Calculated properties

AgNiCoO4 [Pmn2_1, #31] / HSEsol / energy of formation: -0.90 eV/atom
LaAlN2 [P3_121, #152] / r2SCAN meta-GGA / electronic permittivity by r2SCAN: 6.22
CuCdBS3 [Cc, #9] / r²SCAN+rVV10 / energy of formation: -0.52 eV/atom
La2Mg [I4/mmm, #139] / r2SCAN meta-GGA / net moment: 0.26 μB/atom
Ba10Mg2Al2OsTa2W3O30 [Immm, #71] / r²SCAN+U (remark: without LO-TO splitting) / top optical phonon: 819 cm-1
KAl3GeSb2 [Pnnm, #58], temperature: 300 / r2SCAN meta-GGA / lattice thermal conductivity along c at 300 K by the Boltzmann equation in r2SCAN: 8.53 W/(m K)
Ra6BaIr2Te2 [P-3m1, #164] / r²SCAN+rVV10 / bulk modulus: 17 GPa
strontium gallate (SrGa2O4) [Pnma, #62], (100) slab / r2SCAN meta-GGA / surface energy: 1.04 J/m2
Li2NiSnO4 [P2/m] / r2SCAN meta-GGA / volume: 9.7 Å³/atom
FeRh3Be16Al4 [P3m1, #156] / r2SCAN meta-GGA (remark: the magnetic order is undecided) / largest atomic moment: 1.21 μB / magnetisation: 0.00 T / size of the spin polarisation at Fermi level: 0.00 % / lead of parallel spins over the best other order: -13 meV per magnetic atom
CoAl3 (10-10) surface [P6_3/mmc, #194], without spin polarization / r2SCAN meta-GGA / surface energy: 1.50 J/m2
Sc2Al4WO12 [R-3, #148] / r2SCAN meta-GGA / density: 5.12 g/cm³ / energy above competing phases: 72 meV/atom / cohesive energy: 6.58 eV/atom